{"compound": "Hf₂SSe₃", "system": "Te atom occupying a Se lattice site (Te_Se) (site 1 of 3) in a sheet, substitution level 1/18", "method": "HISS", "ionization energy [eV]": 6.50}
{"compound": "Ca₂ZnCdAs₂", "space_group": "P2/m", "method": "r2SCAN", "calculated band gap [eV]": 0.81}
{"compound": "K₂Li₂ZrTe₄", "space_group": "C2", "system": "Y atom occupying a Zr lattice site (Y_Zr), substitution level 1/4", "method": "PBEsol", "substitution energy [eV]": 0.15}
{"compound": "YNi₃Cu₉", "space_group": "P1̄", "system": "Co atom occupying a Ni lattice site (Co_Ni) (next to 8 Cu and 2 Ni), substitution level 1/6", "method": "BEEF-vdW", "density of states within about 0.4 eV of the Fermi level [states/eV per atom]": 0.552, "spin polarisation near the Fermi level [%]": -14.79, "net spin moment of the cell [μB]": 1.413, "largest spin moment on one atom [μB]": 1.242}
{"compound": "BaCoTe₂O₈(100) surface", "space_group": "C2/m", "system": "8.5 Å slab", "method": "HSE06", "electron affinity [eV]": 4.68}
{"compound": "ScInN₂(112̄0) surface", "space_group": "P3m1", "system": "8.9 Å slab", "method": "r2SCAN", "electron affinity [eV]": 3.32}
{"compound": "Cd3SnPb2As3Sb3", "space_group": "Cm", "method": "PBEsol", "density of states within about 0.4 eV of the Fermi level [states/eV per atom]": 0.175, "shear modulus (Hill average) [GPa]": 14.20, "Young's modulus (Hill average) [GPa]": 38.34, "highest zone-centre vibration of the computed cell [cm⁻¹]": 212.9, "energy of mixing from CdSnAsSb and CdPbAsSb in the R3m structure [meV/atom]": -0.710, "Poisson's ratio (Hill average)": 0.350}
{"compound": "Al₂AsBi(110) surface", "space_group": "I4̄2d", "system": "6.4 Å slab", "method": "LDA", "work function [eV]": 5.01}
{"compound": "HfZrS", "space_group": "Imm2", "method": "r2SCAN", "energy of formation [eV/atom]": -1.21}
{"compound": "MgY₂Se₃(001) surface", "space_group": "I4/mmm", "system": "8.6 Å slab", "method": "LDA", "calculated band gap [eV]": 0.00}
{"compound": "Ti₂Ni₂Ga", "space_group": "P4/mbm", "system": "neutral Ga-on-Ti antisite defect (Ga_Ti), 30 atoms per supercell, pure elements as reference", "method": "PET-OMat-S (machine-learned potential)", "defect formation energy [eV]": 0.74}
{"compound": "Mg₃BN₃", "space_group": "P6₃/m", "method": "r2SCAN", "calculated widest gap near the Fermi level [eV]": 2.619, "calculated gap between filled and empty levels [eV]": 2.619}
{"compound": "Sc4RuPd3", "space_group": "P4/mmm", "method": "PBEsol", "energy of formation [eV/atom]": -0.84}
{"compound": "CsRbCd₂P₂(112̄0) surface", "space_group": "P3̄m1", "system": "11.0 Å slab", "method": "HSE06", "calculated band gap [eV]": 1.41}
{"compound": "D022 VPd₃(100) surface", "system": "3.8 Å slab", "method": "r2SCAN", "remark": "not the ground state; doubtful: it includes the strain energy of another functional's geometry", "surface energy [J/m2]": 1.81}
{"compound": "FePd₄Ni₃", "space_group": "C2/m", "system": "neutral Fe-on-Pd antisite defect (Fe_Pd) (next to 3 Fe, 5 Ni and 4 Pd), 32-atom simulation cell", "method": "r2SCAN", "density of states within about 0.4 eV of the Fermi level [states/eV per atom]": 0.894, "spin polarisation near the Fermi level [%]": -65.62, "net spin moment of the cell [μB]": 30.1, "largest spin moment on one atom [μB]": 3.348}
{"compound": "HfZr₂SnSe₈", "space_group": "P3̄m1", "system": "Pb atom occupying a Sn lattice site (Pb_Sn), substitution level 1/4", "method": "rVV10", "substitution energy [eV]": 0.96}
{"compound": "Cs₂Cd₂OSe₂(010) surface", "space_group": "C2/m", "system": "4.3 Å slab", "method": "HSE06", "ionization energy [eV]": 3.49}
{"compound": "TiIr₂(100) surface", "space_group": "Cmmm", "system": "7.7 Å slab", "method": "PET-MAD-S 1.6 (machine-learned potential)", "surface energy [J/m2]": 3.11}
{"compound": "FeRu₂Co₅Ni₂", "space_group": "Cm", "method": "MACE-MPA-0 (machine-learned potential)", "shear modulus (Hill average) [GPa]": 98.26, "Young's modulus (Hill average) [GPa]": 253.3, "highest zone-centre vibration of the computed cell [cm⁻¹]": 243.2, "energy of mixing from Fe3Co5Ni2 and Ru3Co5Ni2 in the Cm structure [meV/atom]": 10.43, "Poisson's ratio (Hill average)": 0.289, "longitudinal speed of sound in a polycrystal [km/s]": 5.880}
{"compound": "InGaS₂Se(010) surface", "space_group": "Cm", "system": "5.7 Å slab", "method": "r²SCAN+SOC", "calculated smallest direct gap [eV]": 2.142}
{"compound": "GdCd₂(112̄0) surface", "space_group": "P6/mmm", "system": "9.8 Å slab", "method": "HSE06", "density of states within about 0.2 eV of the Fermi level [states/eV per atom]": 0.673, "spin polarisation near the Fermi level [%]": 20.68, "largest spin moment on one atom [μB]": 7.601}
{"compound": "Mg₂Hg₅Te₇", "space_group": "Cm", "system": "Al atom occupying a Hg lattice site (Al_Hg) (site 1 of 5), substitution level 1/15", "method": "r2SCAN", "lattice constant a [Å]": 8.052, "lattice constant b [Å]": 4.656, "lattice constant c [Å]": 26.30, "mean distance from the doped site to its 4 nearest neighbours [Å]": 2.670, "change in volume per atom [%]": 0.034}
{"compound": "Cs₂NbSBr₅", "space_group": "I4mm", "system": "Bi atom occupying a S lattice site (Bi_S), substitution level 1/4", "method": "r2SCAN", "lattice constant a [Å]": 7.658, "lattice constant c [Å]": 11.00, "mean distance from the doped site to its nearest neighbour [Å]": 2.752, "change in volume per atom [%]": 1.770}